First-principles data

Crystal & Space group & Functional & Calculated direct band gap [eV] \\
\hline
K3TlF6 (potassium thallium fluoride) & Pn-3 & HSE06 & 5.95 \\